Formula; Case; Functional; Result
(0001) surface of α-Al2O3, hydroxylated with 15.3 bridging OH per nm²; reaction O-H* + Ta(NtBu)(NMe2)3 → O-Ta(NtBu)(NMe2)2* + HNMe2 (first ligand exchange), 1.37 nm² supercell; r2SCAN+rVV10; "TS bond length of the new H-N bond 1.28 Å; TS bond length of the new Ta-O bond 2.31 Å; TS bond length of the scissile O-H bond 1.19 Å; TS bond length of the scissile Ta-N bond 2.17 Å; lower limit for the imaginary reaction-coordinate frequency of the activated complex 334 cm⁻¹"
β-Si3N4(0001) with 6.0 NH2 and 6.0 NH per nm²; "reaction N-SiH2(NEt2)* + N2H4 → N-SiH2(NHNH2)* + HNEt2 (co-reactant's ligand exchange; following N-H* + SiH2(NEt2)2 → N-SiH2(NEt2)* + HNEt2; the grafted Si is bonded to one NH of the surface), 1.50 nm² cell"; r2SCAN+rVV10; "TS bond length of the new H-N bond 1.23 Å; TS bond length of the new Si-N bond 2.06 Å; TS bond length of the scissile N-H bond 1.37 Å; TS bond length of the scissile Si-N bond 1.90 Å; lower limit for the imaginary reaction-coordinate frequency of the activated complex 1156 cm⁻¹"